Calculated properties

| Crystal | Case | Method | Remark | Nuclear quadrupole coupling constant C_Q of ¹⁷O [MHz] | Quadrupolar asymmetry |
|---|---|---|---|---|---|
| underdense amorphous InGaZnO4 of density 5.24 g/cm³ | O atom (neighbours Ga at 1.85 Å (which has 4 O), Ga at 2.12 Å (4 O), In at 2.17 Å (6 O), In at 2.30 Å (6 O); 2.81 Å from the defect) at an O vacancy holding one H (charge -1; as H on metal; the missing O was bonded to 2 Ga and 1 Zn; nearest metals Zn at 1.5 Å, Ga at 1.7 Å, Ga at 2.1 Å, In at 3.3 Å and In at 3.8 Å) | LAK on r2SCAN geometries | such values missed their lab check; a learned potential made the glass; metals trap two of the electrons, and in HSE06 such forms are almost never as stable as charge +1 | -1.85 | 0.44 |